Computed values

Formula & Case & Theory & Remark & Quadrupole coupling C_Q of ⁷¹Ga [MHz] & Field-gradient asymmetry η \\
\hline
amorphous InGaZnO4 (a-InGaZnO4) & Ga atom (neighbours O at 1.87, 1.89, 2.05 and 2.12 Å; H at 1.56 Å; nearest metal Zn at 2.89 Å; 1.56 Å from the defect) at an O vacancy holding one H (charge -1; as H on metal; the missing O was bonded to 1 In and 3 Ga; nearest metals Ga at 2.0 Å, Ga at 2.2 Å, Ga at 2.5 Å, In at 2.5 Å and In at 2.9 Å) & r²SCAN & such values missed their lab check; a learned potential made the glass; metals trap two of the electrons, and in HSE06 such forms are almost never as stable as charge +1 & -27.6 & 0.60 \\